Calculated properties

At the LDA level, CaSb(101̄0) (P6₃/mmc, No. 194) (16.4 Å film) (remark: doubtful: the cells may differ in a second way, such as a distortion that only some of them made, so their differences needn't come from the stated change) shows a γ_surf of 0.58 J/m^2.
At the r2SCAN+SOC level, Ba₅Mg₄In₄(101) (C2/m, No. 12) (4.7 Å film) (remark: doubtful: it includes the strain energy of another functional's geometry) shows a γ_surf of 0.51 J/m^2.
At the r²SCAN level, the (010) surface of Ni5Al (Pmmn) (11.1 Å film) shows a γ_surf of 2.56 J/m^2.
According to mBEEF, BaMg₂Bi₂(101) (I4/mmm, No. 139) (17.6 Å film) (remark: doubtful: it includes the strain energy of another functional's geometry) has a γ_surf of 0.49 J/m^2.